{"formula": "RuTaCN", "sg": "P6_3mc", "xc": "SevenNet-l3i5 (machine-learned potential)", "remark": "without LO-TO splitting", "highest-frequency Γ mode without LO–TO splitting [cm⁻¹]": 626}